Simulation summary

| Formula | Method | Remark | Result |
|---|---|---|---|
| amorphous Ti67Ta28Pb5 oxide | r2SCAN+rVV10 | a learned potential made the glass | mass density 5.512 g cm⁻³; elastic modulus 101 GPa; ⟨CN_cation⟩ 5.69; mean bond length ⟨d⟩ 1.980 angstrom; energy of formation -3.14 eV/atom |
| amorphous Zr89Y11 oxide | r²SCAN | a learned potential made the glass | DC dielectric constant 24.3 |
| amorphous Ge45S33Te22 | r2SCAN with HSE06's shift | a learned potential made the glass | n at 1550 nm 3.554 |
| melt-quenched amorphous SnO₂–In₂O₃–GeO₂–Ga₂O₃ (50.3 mol% SnO₂, 16.2 mol% In₂O₃, 29.9 mol% GeO₂, 3.6 mol% Ga₂O₃) | r²SCAN | a learned potential made the glass | DC dielectric constant 13.5 |
| melt-quenched amorphous H₃₄N₁₂Si₅₄ (density 2.168 g/cm³) | r²SCAN | a learned potential made the glass | DC dielectric constant 10.0 |
| melt-quenched amorphous Al₀.₅₆Hf₀.₄₄O₁.₄₁N₀.₂₁ | r²SCAN | a learned potential made the glass | DC dielectric constant 15.5 |
| melt-quenched amorphous HfO₂–Ta₂O₅ (88.9 mol% HfO₂, 11.1 mol% Ta₂O₅) | r2SCAN with HSE06's shift | a learned potential made the glass | calculated optical gap E_opt from Tauc extrapolation 5.01 eV; n at 633 nm 2.097 |
| melt-quenched amorphous Al₂O₃–B₂O₃–Na₂O–SiO₂ (38.4 mol% Al₂O₃, 20.5 mol% B₂O₃, 19.6 mol% Na₂O, 21.4 mol% SiO₂) | r2SCAN+rVV10 | a learned potential made the glass | mass density 2.495 g cm⁻³; elastic modulus 64.9 GPa; ⟨CN_cation⟩ 4.27; mean bond length ⟨d⟩ 1.899 angstrom; energy of formation -2.87 eV/atom |
| melt-quenched amorphous ZrO₂–Al₂O₃–HfO₂ (60.2 mol% ZrO₂, 20.5 mol% Al₂O₃, 19.3 mol% HfO₂) | r²SCAN | a learned potential made the glass | DC dielectric constant 18.7 |
| melt-quenched amorphous In₁₈Ge₃₃Te₄₉ (at.%) | r2SCAN with HSE06's shift | a learned potential made the glass | n at 1550 nm 4.254 |
| melt-quenched amorphous HfO₂-ZrO₂ (molar ratio 54:46) | r2SCAN+rVV10 | a learned potential made the glass | mass density 7.568 g cm⁻³; elastic modulus 147 GPa; ⟨CN_cation⟩ 6.45; mean bond length ⟨d⟩ 2.113 angstrom; energy of formation -3.70 eV/atom |
| melt-quenched amorphous ZrO₂–ZnO–Nb₂O₅–TeO₂ (79 mol% ZrO₂, 13.3 mol% ZnO, 2.6 mol% Nb₂O₅, 5.1 mol% TeO₂) | r2SCAN with HSE06's shift | a learned potential made the glass | calculated optical gap E_opt from Tauc extrapolation 4.63 eV; n at 633 nm 2.170 |
| melt-quenched amorphous SiO₂–Al₂O₃–Y₂O₃ (69.3 mol% SiO₂, 22.9 mol% Al₂O₃, 7.8 mol% Y₂O₃) | r2SCAN with HSE06's shift | a learned potential made the glass | calculated optical gap E_opt from Tauc extrapolation 6.49 eV; n at 633 nm 1.602 |
| melt-quenched amorphous Al₀.₆₂Sr₀.₂₅La₀.₁₃ON₀.₂₅ | r²SCAN | a learned potential made the glass | DC dielectric constant 12.0 |
| melt-quenched amorphous Si₀.₇₇Y₀.₂₃O₁.₀₆N₀.₅₅ | r2SCAN with HSE06's shift | a learned potential made the glass | calculated optical gap E_opt from Tauc extrapolation 5.04 eV; n at 633 nm 1.819 |
| amorphous Co70B25Hf5 | r²SCAN | a learned potential made the glass | mass density 8.861 g cm⁻³; average coordination number Z 11.9; mean bond length ⟨d⟩ 2.405 angstrom; energy of formation -0.0501 eV/atom |
| melt-quenched amorphous Si₀.₇Al₀.₃O₀.₅₂N₀.₈₉ | r2SCAN with HSE06's shift | a learned potential made the glass | calculated optical gap E_opt from Tauc extrapolation 5.07 eV; n at 633 nm 1.899 |
| melt-quenched amorphous HfO₂–Al₂O₃–ZrO₂–SiO₂ (70.3 mol% HfO₂, 9.9 mol% Al₂O₃, 13.2 mol% ZrO₂, 6.6 mol% SiO₂) | r²SCAN | a learned potential made the glass | DC dielectric constant 17.2 |
| melt-quenched amorphous Ge₂₇Te₃₉Se₃₄ (at.%) | r2SCAN with HSE06's shift | a learned potential made the glass | n at 1550 nm 3.240 |
| melt-quenched amorphous Ge₂₅As₁₈Sb₂₀S₃₇ (at.%) | r²SCAN | a learned potential made the glass | DC dielectric constant 17.7 |
| melt-quenched amorphous SnO₂–MgO–In₂O₃–Ga₂O₃ (52.6 mol% SnO₂, 30.4 mol% MgO, 10.5 mol% In₂O₃, 6.4 mol% Ga₂O₃) | r2SCAN with HSE06's shift | a learned potential made the glass | n at 633 nm 1.967 |
| amorphous Hf62Si19Y13La6 oxide | r²SCAN | a learned potential made the glass | DC dielectric constant 16.9 |
| melt-quenched amorphous Ge₂₉Sb₃₉S₃₂ (at.%) | r2SCAN+rVV10 | a learned potential made the glass | mass density 4.793 g cm⁻³; elastic modulus 34.4 GPa; average coordination number Z 3.05; mean bond length ⟨d⟩ 2.576 angstrom; energy of formation -0.0375 eV/atom |
| melt-quenched amorphous SiO₂-ZrO₂ (molar ratio 83:17) | r²SCAN | a learned potential made the glass | DC dielectric constant 5.14 |